B2GP-PLYP-D3(BJ)//ωB97X-D3(BJ) predicts that the gas-phase dissociation NbCl5(C2H4) → NbCl4(C2H4) + Cl (remark: not checked against measurements) has a BDE at 0 K of 2.97 eV.
HSE06 ΔSCF gives an Al atom (bonded to 4 O at 1.75 to 1.91 Å and 1 F at 1.87 Å; bonded to the added F; 2.2 Å into the amorphous Al2O3 from the interface) at an O vacancy with added F (charge +1; 1.8 Å into the amorphous Al2O3 from the interface) in a stack of amorphous In3GaZn2O8 capped with amorphous Al2O3 (remark: atoms' shifts narrowly missed their lab check; one small model of the interface; includes a wider rearrangement of the stack; the frozen core made Al's shifts 12% off in test molecules) an Al 2p core-level shift with respect to the mean binding energy in the interior of a-Al2O3 without the defect of 0.46 eV.
PBEsol on HSE06 geometries gives a pair made of a carbon-on-silicon antisite defect and chlorine incorporated on the carbon sublattice in 4H-SiC (P63mc) (4H polytype, charge +2, spin 1/2, on the hexagonal site of Si and the quasi-cubic site of C, about Cs symmetry, nucleus: Si with 4 C at 1.87 to 1.91 Å, 2.61 Å from the atom with the most spin, mean of 2 alike) (remark: the isotropic part lacks core polarization) a ²⁹Si isotropic hyperfine coupling constant of -49.5 MHz and a ²⁹Si dipolar hyperfine coupling T (A∥ = a_iso + 2T) of -3.06 MHz.
binary-encounter-Bethe (BEB) theory on G0W0 levels//ωB97X-D3(BJ) predicts that gaseous AsBr2 (name: arsenic dibromide) (remark: not checked against measurements) has a position of the maximum in the electron ionisation cross-section of 58 eV.